First-principles data

Q: What does r2SCAN with HSE06 band edges give for Ce on the Zn site in Zn3TeS2 [Cc] (4a site (0.04, 0.24, 0.5), most favorable growth conditions for the defect) (remark: further charges may be stable)?
A: The formation energy with Fermi level at valence band top (charge +2) is -0.08 eV, the formation energy with Fermi level at valence band top (charge +1) is -0.18 eV and the formation energy with Fermi level at valence band top (charge 0) is 2.26 eV.

Q: What does HSE06 give for Cu2O (010) [Cmcm] (terminated by Cu over O, from the bulk band edges)?
A: The electron affinity is 3.29 eV.
Measurements on Cu2O (cuprite, Pn-3m) find an electron affinity of 3.1 eV (300 K, approximate).